Simulation summary

A (100) thin film of Au5 Ni1 (thickness ≈ 13 Å, indexed as {100} in the underlying tetragonal cell, Ag substituted for the outermost Au) was studied in DFT (PBEsol), where its density of states within about 0.2 eV of the Fermi level equals 0.510 states/eV per atom. Pd2 Pt8 Rh1(100) (C2/m) (t_film = 20.3 Å) was studied in DFT (LDA), where its density of states within about 0.2 eV of the Fermi level equals 1.834 states/eV per atom. Within HSEsol, a two-dimensional crystal of Pd1 Se6 W1 Zr1 (Cm) (1 ML) is found to have a density of states within about 0.2 eV of the Fermi level of 0.206 states/eV per atom. Within DFT (r2SCAN), Hf3Zr3GaSb2 (P-62m) is found to have a density of states within about 0.2 eV of the Fermi level of 0.333 states/eV per atom. Mo4 W3 (C2/m) was studied in DFT (PBEsol), where its density of states within about 0.2 eV of the Fermi level equals 0.573 states/eV per atom. Ge2 Ho1 Ru2 (I4/mmm) was studied in PBEsol+SOC, where its density of states within about 0.2 eV of the Fermi level equals 1.192 states/eV per atom, its largest spin moment on one atom equals 3.459 μB and its largest orbital moment on one atom, in size equals 3.636 μB. Experimentally, Ge2 Ho1 Ru2 (I4/mmm) has an ordered moment of 6.6 μB (for Ho). A (10-10) film of Sr2Cu3Al6 (about 13 Å thick (on the ordered crystal's own axes), with Au for the outermost Cu) was studied in hybrid DFT (HSE06), where its density of states within about 0.2 eV of the Fermi level equals 0.304 states/eV per atom. Within hybrid DFT (HSE06), Cu1 Hf1 Pd1(110) (I4mm) (t_film = 11.9 Å) is found to have a density of states within about 0.2 eV of the Fermi level of 0.394 states/eV per atom. Within HISS, a (110) film of Cu4Al (about 12 Å thick ({210} on the underlying cubic axes)) is found to have a density of states within about 0.2 eV of the Fermi level of 0.229 states/eV per atom. N2 V1 Zr2(110) (C2/m) (t_film = 12.3 Å) was studied in BEEF-vdW, where its density of states within about 0.2 eV of the Fermi level equals 0.582 states/eV per atom. Cu1 Ni1 O2(100) (C2/m) (t_film = 12.1 Å) was studied in TASK, where its density of states within about 0.2 eV of the Fermi level equals 0.257 states/eV per atom, its spin polarisation near the Fermi level equals -23.95 % and its largest spin moment on one atom equals 1.672 μB. Within hybrid DFT (HSE06), Pd2 Zn5(100) (P4/mbm) (t_film = 8.7 Å) is found to have a density of states within about 0.2 eV of the Fermi level of 0.324 states/eV per atom.